DFT results

crystal, space group, case, theory, remark, surface energy [J/m2]
NbVO5, Cm, "(010) surface, 9.3 Å film", GGA-PBEsol, -, 0.6
Ru2 Si2 Y1 (100) surface, I4/mmm, 8.3-Å-thick slab, rev-vdW-DF2, doubtful: it includes the strain energy of another functional's geometry, 2.5
NaLaOSe, R3m, "(11-20) surface, 8.0 Å film", PBE+D3, doubtful: it includes the strain energy of another functional's geometry, 0.7
Pd3 Pt2 (100) surface, C2/m, 4.0-Å-thick slab, EAM (force field), -, 2.1